Computed values

At the r²SCAN level, the (130) surface of TiRuO4 in Cmmm shows a surface formation energy of 1.19 J/m².

At the strained cells' stresses (r2SCAN) level, Au3InO6 in C2/m (temperature: 900, bands: hse06, carriers: electrons, doping: 19) shows a longitudinal elastic constant supplied to AMSET of 171 GPa.

According to r2SCAN+rVV10, the cobalt molybdenum nitride CoMoN3 in R-3 has a bulk elastic modulus of 255 GPa.

According to r²SCAN, the cobalt beryllium silicide Co3BeSi4 in Immm has a crystallographic density D_x of 5.37 g/cm³, an energy above the convex hull of competing phases of 66 meV per atom, a cohesive energy of 4.93 eV/atom and a density of states at the Fermi level of 0.44 per eV per atom.

At the r²SCAN level, the manganese carbide Mn2C in Pnnm shows a crystallographic density D_x of 6.39 g/cm³, an energy above the convex hull of competing phases of -14 meV per atom, a cohesive energy of 4.77 eV/atom and a density of states at the Fermi level of 0.45 per eV per atom.

According to HSE, MnPt3O8 in R-3m has a volume per atom of 12.9 A^3/atom.

At the r²SCAN level, the sodium chloride Na4Cl in R-3m shows a crystallographic density D_x of 1.28 g/cm³, an energy above the convex hull of competing phases of 74 meV per atom, a cohesive energy of 1.89 eV/atom and a density of states at the Fermi level of 0.32 per eV per atom.

According to DD-RSH-CAM with spin-orbit coupling, ternary skutterudite Ge3Ir2Se3 in R-3 has a calculated E_g^dir − E_g (DD-RSH-CAM) of 0.07 eV.

According to r2SCAN+U, Fe4O3F5 in Cmcm has a MFP above which phonons contribute half of κ_L at 300 K from the Boltzmann transport equation with r²SCAN+U of 19.0 nm and a r2SCAN+U BTE 4ph share of heat-carrying phonon scattering at T = 300 K of 8.5 %.

At the r²SCAN level, Sn4Bi in R-3m shows a transport spin polarisation P_t (negative for minority spin) of 0.00 %, a lowest Drude plasma frequency in any crystal direction of 7.80 eV, a largest plasma energy ħω_p along any direction of 8.12 eV, a resistivity–mean free path product of 9.7 10⁻¹⁶ Ω m², a best-axis ρλ product of 9.5 10⁻¹⁶ Ω m² and a ρλ figure of merit along the least favorable axis of 10.2 10⁻¹⁶ Ω m².

According to r²SCAN, the (121) facet of palladium platinum selenide PdPtSe2 in P4_2/m has an IP of 5.49 eV.

At the r²SCAN level, BeSiO3(11-26) surface in R-3c shows a surface formation energy of 0.77 J/m².

According to r²SCAN, the tin tungsten oxide SnW2O8 in P2/c has a total magnetic moment per atom of 0.00 μ_B/atom.

At the HSE level, FePt2SbO8 in Imm2 (remark: without scattering by spins) shows a BTE-calculated a-axis lattice thermal conductivity κ_L at T = 300 K at the HSE06 level of 27.87 W m-1 K-1, a HSE06 phonon thermal conductivity in the b direction at 300 K from Boltzmann transport theory of 33.40 W m-1 K-1, a phonon thermal conductivity along c at 300 K from Boltzmann transport calculations with the HSE06 hybrid functional of 44.05 W m-1 K-1, a directionally averaged lattice thermal conductivity κ_L of the isotopically pure crystal at 300 K from the HSE06 phonon BTE of 35.43 W m-1 K-1 and a lattice thermal conductivity along the most conductive direction at 300 K from the Boltzmann transport equation with HSE06 of 44.05 W m-1 K-1.

According to DD-r2SCANH with spin-orbit coupling, In3PO4 in P6_3 has a calculated E_g of 1.08 eV.

According to r²SCAN, Ti4VC4 in I4/m has an E_form of -0.87 eV/atom.